Simulation summary

Crystal, Symmetry, Functional, Width of the photon-energy range with hyperbolic dispersion [eV], Average interband ε₂ between 800 and 2500 nm
SrSn8, No. 139, r2SCAN, 0.00, 76
Ba3Mg9Zn2, Immm, r2SCAN, 0.00, 45
MgNiGa, No. 74, r2SCAN, 0.00, 38
Sr2Pd4In3Ga, No. 115, r2SCAN, 0.00, 42
Pd12Sn3Te, P4/mmm, r2SCAN, 0.00, 44
LaPd2Al9, No. 141, r2SCAN, 0.00, 69
RhAuIn2, No. 123, r2SCAN, 0.00, 30
CaMg2In9, No. 123, r2SCAN, 0.00, 81
LaPd2Ga, Pnma, r2SCAN, 0.00, 34
Ca5Ag2Sn, No. 140, r2SCAN, 0.00, 33
YFe4B2, No. 65, r2SCAN, 0.00, 57
LaRuGe3, I4mm, r2SCAN, 0.00, 26
Ba2RuZnN, No. 123, r²SCAN+rVV10, 0.00, 21
PtZnGa, P4/nmm, r2SCAN, 0.00, 32
BaIn4, No. 12, r2SCAN, 0.00, 42
CaScIr, No. 129, r2SCAN, 0.00, 36
Sc5GaAl4, No. 123, r2SCAN, 0.00, 22
Zn5Ga4, I4/mmm, r2SCAN, 0.00, 62
ScZnIn, No. 186, r2SCAN, 0.00, 28
Cu5ZnGe, No. 65, r2SCAN, 0.00, 43
RhAuZn2, No. 123, r2SCAN, 0.00, 36
Sc4ZnGaAl2, No. 166, r2SCAN, 0.00, 16
La4Ag2ZnAl, No. 166, r2SCAN, 0.00, 34
CaCu2Si, No. 63, r2SCAN, 0.00, 23